Simulation summary

r2SCAN+U predicts that rhombohedral TiRuO3 (space group R3c) has a theoretical smallest direct gap of 0.77 eV.